* low-density a-InGaZnO4 model with ρ = 5.24 g·cm⁻³, O atom (bonded to 1 In and 2 Ga; 2.88 Å from the defect) at an O vacancy holding one H (charge -1; as H on metal; the missing O was bonded to 2 In and 1 Ga; nearest metals Ga at 1.8 Å, In at 2.2 Å, In at 2.5 Å, Ga at 3.2 Å and In at 3.5 Å): LAK on r²SCAN geometries (remark: such values missed their lab check; a learned potential made the glass; metals trap two of the electrons, and in HSE06 such forms are almost never as stable as charge +1; includes a lasting rearrangement of the glass) ¹⁷O quadrupole coupling constant (C_Q) 4.70 MHz